Calculated properties

Ge2O3, 2D form; HSE06; computed largest Eg near the Fermi energy 5.009 eV; computed energy of the lowest unoccupied state relative to the highest occupied state 5.009 eV
CsCaCO3F (P-62m), Ge substituting for C (site 2 of 2), 1 in 6; PBEsol; computed largest Eg near the Fermi energy 3.516 eV; computed energy of the lowest unoccupied state relative to the highest occupied state 3.516 eV
KCr5S8 (C2/m), neutral vacant S site (site 2 of 4), cell size N_atoms = 28; r2SCAN+rVV10 (remark: not the ground state); computed largest Eg near the Fermi energy 0.296 eV; computed energy of the lowest unoccupied state relative to the highest occupied state 0.296 eV
Sr3VSi2O8 (P-3m1), neutral vacant Sr site (6-fold site), cell size N_atoms = 42; HSE06 (remark: doubtful); computed largest Eg near the Fermi energy 1.830 eV
InGaAl4Sb6 (Pm), Tl substituting for In, 1 in 4; HSE06; computed largest Eg near the Fermi energy 1.248 eV; computed energy of the lowest unoccupied state relative to the highest occupied state 1.248 eV
RbHgGaF6 (P312), neutral He in an interstitial position, cell size N_atoms = 27; HISS; computed largest Eg near the Fermi energy 6.233 eV; computed energy of the lowest unoccupied state relative to the highest occupied state 6.233 eV
Mg2WO5 (Cmcm), N substitutional on O (3-fold site), 1 out of 30; HSE06; computed largest Eg near the Fermi energy 3.050 eV; computed energy of the lowest unoccupied state relative to the highest occupied state 3.050 eV; cell spin magnetic moment 1 μB; highest spin moment of any atom 0.652 μB
ZnBF5 (C2/c), Hg substitutional on Zn, 1 out of 4; HSE06; computed largest Eg near the Fermi energy 6.251 eV; computed energy of the lowest unoccupied state relative to the highest occupied state 6.251 eV
Li2TeI6, 2D form; PBEsol; computed largest Eg near the Fermi energy 2.172 eV; computed energy of the lowest unoccupied state relative to the highest occupied state 2.172 eV
In3Ga3P4As2 (Pmm2); LAK; computed largest Eg near the Fermi energy 1.381 eV; computed energy of the lowest unoccupied state relative to the highest occupied state 1.381 eV
CdHg3ZnTe5 (R3m), Sb substituting for Te (site 4 of 5), 1 in 20; HSE06; computed largest Eg near the Fermi energy 0.421 eV; computed energy of the lowest unoccupied state relative to the highest occupied state 0.000 eV
SnGe5Te6 (Pm); BLYP; computed largest Eg near the Fermi energy 0.592 eV; computed energy of the lowest unoccupied state relative to the highest occupied state 0.592 eV